DFT results

[PBEsol] YSc2In2N5 [#166], +1% biaxial strain in the (11-20) plane, other dimensions held (remark: doubtful): electron effective mass = 0.56 m_0